elementary step HCOOH* → HCOO* + H* on EtCp-covered Ru(0001) (1.3 EtCp nm⁻²), simulation cell of 1.59 nm² in the surface plane by harmonic transition-state theory on RPBE//rev-vdW-DF2 (remark: any barrier to entering the layer is left out) => log10 of the probability of reaction per impinging gas molecule at 300 °C, provided the layer does not block it -6.0
the reaction Rh(C2H4)2(Cp)* → Rh(cyclo[CCHCHCHCH])(C2H4)2* + H* on Rh(111) precovered with 1.9 (Cp) per nm², 1.57 nm² cell by harmonic transition-state theory on optB88-vdW//rev-vdW-DF2 (remark: the same calculation in rev-vdW-DF2 missed its lab check on clean surfaces' barriers; any barrier to entering the layer is left out; may be too fast, as any rise to the separated fragments isn't counted) => log10 of the probability of reaction per impinging gas molecule at 300 °C, provided the layer does not block it 0.0
reaction Ti(N(CH3)2)4* → Ti(N(CH3)2)3* + N(CH3)2* on Si-terminated C54-TiSi2(111) precovered with 8.8 Cl per nm², simulation cell of 1.82 nm² in the surface plane by harmonic transition-state theory on rev-vdW-DF2 (remark: this method missed its lab check on clean surfaces' barriers; the surface itself rearranges; the layer rearranges into a higher form than its reference, and a lower one may exist; may include a further rebuilding of the surface; any barrier to entering the layer is left out; only an estimate, as no saddle converged; may be too fast, as any rise to the separated fragments isn't counted) => log10 of the probability of reaction per impinging gas molecule at 300 °C, provided the layer does not block it -10.7
the reaction Si2H6* → 2 SiH3* on Mo(110) precovered with 3.6 Br per nm², 1.12 nm² cell by harmonic transition-state theory on optB88-vdW//rev-vdW-DF2 (remark: the same calculation in rev-vdW-DF2 missed its lab check on clean surfaces' barriers; only an estimate, as no saddle converged; further bonds break past the saddle) => log10 of the probability of reaction per impinging gas molecule at 300 °C, provided the layer does not block it 0.0
detachment of acac from SiH₃ in SiH₃OC(CH₃)(CHC(CH₃)(O))* on Ir(211), with both fragments remaining adsorbed, acac: acetylacetonate by harmonic transition-state theory on rev-vdW-DF2 (remark: this method missed its lab check on barriers; the path may rise further; the barrier may be far too high, as the path may not begin at the reactant's lowest pose; it probably has a faster way to split; only an estimate, as no saddle converged; a reactant or product has no intact minimum; further bonds break past the saddle) => log₁₀ of the surface reaction probability per collision from the gas phase at 300 °C 0.0
dissociation of adsorbed Al(CH₃)₃ into adsorbed Al(CH₃)₂ and CH₃ on Cl-precovered, Al-terminated θ-CuAl₂(001) (8.2 Cl/nm²), simulation cell of 1.46 nm² in the surface plane by harmonic transition-state theory on optB88-vdW//rev-vdW-DF2 (remark: the same calculation in rev-vdW-DF2 missed its lab check on clean surfaces' barriers; the surface itself rearranges; the layer rearranges into a higher form than its reference, and a lower one may exist; any barrier to entering the layer is left out; may be too fast, as any rise to the separated fragments isn't counted) => log10 of the probability of reaction per impinging gas molecule at 300 °C, provided the layer does not block it -4.4
MoSi₂(112) surface reaction SiH₃Cl* → SiH₂Cl* + H* (tetragonal structure, Si-terminated slab, 16.9 at./nm² of preadsorbed Si), simulation cell of 1.24 nm² in the surface plane by harmonic transition-state theory on optB88-vdW//rev-vdW-DF2 (remark: the same calculation in rev-vdW-DF2 missed its lab check on clean surfaces' barriers; the layer has a lower arrangement that the search missed; the surface itself rearranges; counts from the reactant's rearranged layer) => log₁₀ of the surface reaction probability per collision from the gas phase at 300 °C -2.1
reaction H2* → 2 H* on Al/Sc-terminated Al3Sc(111) precovered with 13.8 N per nm², simulation cell of 1.16 nm² in the surface plane by harmonic transition-state theory on r²SCAN+rVV10//rev-vdW-DF2 (remark: the same calculation in rev-vdW-DF2 missed its lab check on clean surfaces' barriers; the surface itself rearranges; counts from the reactant's rearranged layer; the layer is metastable) => log10 of the probability of reaction per impinging gas molecule at 300 °C, provided the layer does not block it -7.0
the reaction AlH3(N(CH3)3)* → AlH3* + N(CH3)3* on Al-terminated RuAl(100) precovered with 14.9 Al per nm², 1.07 nm² cell by harmonic transition-state theory on optB88-vdW//rev-vdW-DF2 (remark: the same calculation in rev-vdW-DF2 missed its lab check on clean surfaces' barriers; the barrier may be far too high, as the path may not begin at the reactant's lowest pose; the layer is metastable; only an estimate, as no saddle converged; may be too fast, as any rise to the separated fragments isn't counted) => log₁₀ of the surface reaction probability per collision from the gas phase at 300 °C 0.0
reaction SiH3OC(CH3)(CHC(CH3)(O))* → SiH2OC(CH3)(CHC(CH3)(O))* + H* on Sc/Si-terminated ScSi(010) (axes c < a < b) by harmonic transition-state theory on r²SCAN+rVV10//rev-vdW-DF2 (remark: the same calculation in rev-vdW-DF2 missed its lab check on barriers; it probably has a faster way to split) => log₁₀ of the surface reaction probability per collision from the gas phase at 300 °C 0.0
Al(CH₂CHCH₂)I₂* → AlI₂* + CH₂CHCH₂* on Al/Co-terminated CoAl(110) by harmonic transition-state theory on RPBE//rev-vdW-DF2 (remark: only an estimate, as no saddle converged) => log₁₀ of the surface reaction probability per collision from the gas phase at 300 °C 0.0
elementary step Co(CO)₃(NO)* + * → Co(CO)₂(NO)* + CO* on Si-terminated CoSi₂(111) by harmonic transition-state theory on RPBE//rev-vdW-DF2 (remark: the saddle is mainly another motion than the bond's breaking; a reactant or product has no intact minimum) => log₁₀ of the surface reaction probability per collision from the gas phase at 300 °C -14.8